r2SCAN+rVV10 predicts that a neutral Sn atom on Si's site in H/Si(001)-(2×1) surface subjected to −1.5% in-plane biaxial strain (2.29 nm² cell) (remark: this method missed its lab check) has a segregation energy from the ninth atomic layer to the top atomic layer (negative if favourable) of -0.19 eV, a segregation energy from the ninth atomic layer to the second atomic layer (negative if favourable) of -0.18 eV, a segregation energy from the ninth atomic layer to the third atomic layer (between the dimer rows) (negative if favourable) of -0.26 eV, a segregation energy from the ninth atomic layer to the third atomic layer (under a dimer row) (negative if favourable) of 0.05 eV, a segregation energy from the ninth atomic layer to the fourth atomic layer (between the dimer rows) (negative if favourable) of -0.21 eV and a segregation energy from the ninth atomic layer to the fourth atomic layer (under a dimer row) (negative if favourable) of 0.16 eV.
RPBE//r2SCAN+rVV10 predicts that a neutral N atom on Si's site in 2×1-reconstructed clean Si(001) (2.36 nm² cell) (remark: r2SCAN+rVV10 missed its lab check; includes a rearrangement of the surface) has a segregation energy from the ninth atomic layer to the top atomic layer (negative if favourable) of -2.17 eV, a segregation energy from the ninth atomic layer to the third atomic layer (between the dimer rows) (negative if favourable) of 0.01 eV, a segregation energy from the ninth atomic layer to the third atomic layer (under a dimer row) (negative if favourable) of -1.35 eV, a segregation energy from the ninth atomic layer to the fourth atomic layer (between the dimer rows) (negative if favourable) of -0.02 eV, a segregation energy from the ninth atomic layer to the fourth atomic layer (under a dimer row) (negative if favourable) of -1.48 eV and a segregation energy from the ninth atomic layer to the sixth atomic layer (negative if favourable) of -0.02 eV.
RPBE//r2SCAN+rVV10 gives a neutral As atom on Si's site in clean Si(001)-2×1 (2.36 nm² cell) (remark: r2SCAN+rVV10 missed its lab check) a segregation energy from the ninth atomic layer to the top atomic layer (negative if favourable) of -1.22 eV, a segregation energy from the ninth atomic layer to the second atomic layer (negative if favourable) of -0.33 eV, a segregation energy from the ninth atomic layer to the third atomic layer (between the dimer rows) (negative if favourable) of -0.11 eV, a segregation energy from the ninth atomic layer to the third atomic layer (under a dimer row) (negative if favourable) of -0.28 eV, a segregation energy from the ninth atomic layer to the fourth atomic layer (between the dimer rows) (negative if favourable) of -0.14 eV and a segregation energy from the ninth atomic layer to the fourth atomic layer (under a dimer row) (negative if favourable) of -0.36 eV.
HSE06-D3(BJ)//r2SCAN+rVV10 gives a neutral C atom on Si's site in clean Si(001)-2×1, strained by +1.5% in its plane (2.44 nm² cell) (remark: r2SCAN+rVV10 missed its lab check) a segregation energy from the ninth atomic layer to the top atomic layer (negative if favourable) of -0.95 eV, a segregation energy from the ninth atomic layer to the second atomic layer (negative if favourable) of -0.12 eV, a segregation energy from the ninth atomic layer to the third atomic layer (between the dimer rows) (negative if favourable) of 0.51 eV, a segregation energy from the ninth atomic layer to the third atomic layer (under a dimer row) (negative if favourable) of -0.62 eV, a segregation energy from the ninth atomic layer to the fourth atomic layer (between the dimer rows) (negative if favourable) of 0.36 eV and a segregation energy from the ninth atomic layer to the fourth atomic layer (under a dimer row) (negative if favourable) of -0.71 eV.
rev-vdW-DF2//r2SCAN+rVV10 predicts that a neutral Si atom on Ge's site in H-covered Ge(001)-2×1 (1.28 nm² cell) (remark: r2SCAN+rVV10 missed its lab check) has a segregation energy from the ninth atomic layer to the top atomic layer (negative if favourable) of -0.13 eV, a segregation energy from the ninth atomic layer to the second atomic layer (negative if favourable) of 0.00 eV, a segregation energy from the ninth atomic layer to the third atomic layer (between the dimer rows) (negative if favourable) of 0.04 eV, a segregation energy from the ninth atomic layer to the third atomic layer (under a dimer row) (negative if favourable) of -0.03 eV, a segregation energy from the ninth atomic layer to the fourth atomic layer (between the dimer rows) (negative if favourable) of 0.04 eV and a segregation energy from the ninth atomic layer to the fourth atomic layer (under a dimer row) (negative if favourable) of -0.05 eV.
HSE06-D3(BJ)//r2SCAN+rVV10 predicts that a neutral Sb atom on Si's site in 2×1-reconstructed clean Si(001) (2.36 nm² cell) (remark: r2SCAN+rVV10 missed its lab check; its electronic state is in doubt) has a segregation energy from the ninth atomic layer to the top atomic layer (negative if favourable) of -1.58 eV, a segregation energy from the ninth atomic layer to the second atomic layer (negative if favourable) of -0.43 eV, a segregation energy from the ninth atomic layer to the third atomic layer (between the dimer rows) (negative if favourable) of -0.33 eV, a segregation energy from the ninth atomic layer to the third atomic layer (under a dimer row) (negative if favourable) of -0.11 eV, a segregation energy from the ninth atomic layer to the fourth atomic layer (between the dimer rows) (negative if favourable) of -0.31 eV and a segregation energy from the ninth atomic layer to the fourth atomic layer (under a dimer row) (negative if favourable) of -0.22 eV.